Calculated properties

LaAgPt2In2 [#66] / r²SCAN+SOC / DOS near EF (about ±0.4 eV) 0.584 states/eV per atom
MnV3Se8 [#164] / vdW-DF-cx / DOS near EF (about ±0.4 eV) 0.676 states/eV per atom / spin polarization around the Fermi energy 39.33 % / largest on-site spin moment 2.974 μ_B
V3Re2WP6 [#162] / SOGGA / DOS near EF (about ±0.4 eV) 0.451 states/eV per atom / VWP2–VReP2 mixing energy (P-3m1 endmembers as reference) -9.520 meV per atom
Rh6Cu3SnSi2 [#71] / r²SCAN+SOC / DOS near EF (about ±0.4 eV) 0.446 states/eV per atom
B7NAs6 [#119], fixed B7NP6 cell / DFT (PBEsol) / DOS near EF (about ±0.4 eV) 0.023 states/eV per atom
Mg5Y [#10] / DFT (PBEsol) / DOS near EF (about ±0.4 eV) 0.622 states/eV per atom
Ta3Nb3C4 [#38] / AM05 / DOS near EF (about ±0.4 eV) 0.421 states/eV per atom / Nb3C2–Ta3C2 mixing energy (P4/mbm endmembers as reference) -1.963 meV per atom
Ti2Ta3VC4 [#5] / DFT (PBEsol) (remark: doubtful: it relaxed to a cell whose proportions differ from the given one's by over 8%) / DOS near EF (about ±0.4 eV) 0.459 states/eV per atom / GH 130.0 GPa / E_VRH 326.6 GPa / maximum zone-centre vibrational frequency of the computational cell 763.4 cm⁻¹ / TiTa2C2–TiV2C2 mixing energy (Immm endmembers as reference) 16.13 meV per atom / ν (Hill average) 0.256
Hg3Sb2AsP3 [#157] / r²SCAN+rVV10+SOC / DOS near EF (about ±0.4 eV) 0.170 states/eV per atom
Li3Rh6SiGe2 [Immm] / TM (remark: doubtful: the cell isn't fully relaxed) / DOS near EF (about ±0.4 eV) 0.265 states/eV per atom / LiRh2Ge–LiRh2Si mixing energy (Fm-3m endmembers as reference) 1.886 meV per atom
Pd4Al3Ga [Im-3m] / hybrid DFT (HSE06) / DOS near EF (about ±0.4 eV) 0.258 states/eV per atom / maximum zone-centre vibrational frequency of the computational cell 270.2 cm⁻¹ / PdAl–PdGa mixing energy (Pm-3m endmembers as reference) 1.415 meV per atom
Ti8PbGe3 [Imm2], at 7.5 GPa / r²SCAN+SOC / DOS near EF (about ±0.4 eV) 0.674 states/eV per atom
BaAg2As4 [#70], fixed BaAg2P4 cell / DFT (PBEsol) / DOS near EF (about ±0.4 eV) 0.148 states/eV per atom
WSiO4 [#109], fixed RuWO4 cell / AM05 / DOS near EF (about ±0.4 eV) 0.604 states/eV per atom
Mg3Sc6Hf2Ti [#65] / DFT (r2SCAN) / DOS near EF (about ±0.4 eV) 0.991 states/eV per atom / maximum zone-centre vibrational frequency of the computational cell 250.2 cm⁻¹ / MgSc2Hf–MgSc2Ti mixing energy (P4/mmm endmembers as reference) 5.325 meV per atom
Rb2In2PbSn [#99] / DFT-LDA (remark: doubtful) / DOS near EF (about ±0.4 eV) 0.312 states/eV per atom
TiMo5Al2C4 [P3m1] / r²SCAN+rVV10 / DOS near EF (about ±0.4 eV) 0.628 states/eV per atom
PdTe2 [P-3m1] / DFT-LDA / DOS near EF (about ±0.4 eV) 0.482 states/eV per atom
Ba2AlTe4 [P21/m] / DFT (PBEsol) / DOS near EF (about ±0.4 eV) 0.082 states/eV per atom / GH 14.56 GPa / E_VRH 37.30 GPa / ν (Hill average) 0.281 / isotropic aggregate VP 2.957 km s⁻¹ / transverse acoustic velocity vT in polycrystalline form 1.632 km s⁻¹
Ca3MgAg5La3 [Imm2] / DFT (PBEsol) / DOS near EF (about ±0.4 eV) 0.748 states/eV per atom / GH 19.67 GPa / E_VRH 52.00 GPa / maximum zone-centre vibrational frequency of the computational cell 214.3 cm⁻¹ / CaMg2La–CaAg2La mixing energy (Fm-3m endmembers as reference) 10.02 meV per atom / ν (Hill average) 0.322
La2HfZrGe2 [#12] / DFT (PBEsol) / DOS near EF (about ±0.4 eV) 1.197 states/eV per atom / maximum zone-centre vibrational frequency of the computational cell 205.6 cm⁻¹ / LaZrGe–LaHfGe mixing energy (I4/mmm endmembers as reference) 0.629 meV per atom
CoV [#221] / rev-vdW-DF2 / DOS near EF (about ±0.4 eV) 1.273 states/eV per atom / spin polarization around the Fermi energy 43.02 % / largest on-site spin moment 1.178 μ_B
La2Co4SbAs3 [#38] / DFT (PBEsol) / DOS near EF (about ±0.4 eV) 0.707 states/eV per atom / spin polarization around the Fermi energy -21.42 % / GH 62.78 GPa / E_VRH 159.3 GPa / maximum zone-centre vibrational frequency of the computational cell 276.6 cm⁻¹ / largest on-site spin moment 0.797 μ_B
Ta3AlC2 MAX phase / TM / DOS near EF (about ±0.4 eV) 0.184 states/eV per atom